HSE06+D3 run on PbAs2O6 (P-31m) finished: ΔHf = -1.34 eV/atom
r2SCAN+rVV10 run on RbMgCl3 (P6_3/mmc) finished: ΔHf = -2.30 eV/atom
r2SCAN run on Bi2Ge6O15 (P63/m) finished: ΔHf = -1.67 eV/atom
PBE run on Li2AuSn (F-43m) finished: ΔHf = -0.53 eV/atom
r2SCAN run on KCuNb2O6 (C2/m) finished: ΔHf = -2.44 eV/atom
r2SCAN run on LiGdO2 (R-3m) finished: ΔHf = -3.00 eV/atom
r2SCAN run on PrNi2P2 (I4/mmm) finished: ΔHf = -1.04 eV/atom
r2SCAN run on YPt2Sn (P63/mmc) finished: ΔHf = -1.08 eV/atom